Calculated properties

When an In atom (bonded to 6 O; 3.48 Å from the defect) at an O vacancy holding one H (charge +1; as H on metal; the missing O was bonded to 2 In and 1 Ga; nearest metals In at 2.0 Å, Ga at 2.0 Å, In at 2.1 Å, Ga at 3.0 Å and In at 3.5 Å) in amorphous InGaZnO4 with a low mass density of 5.24 g cm⁻³ is calculated with HSE06 on r2SCAN geometries (remark: such values missed their lab check, which had only other elements; a learned potential made the glass), the ¹¹⁵In quadrupole coupling C_Q (eQV_zz/h) is 166 MHz.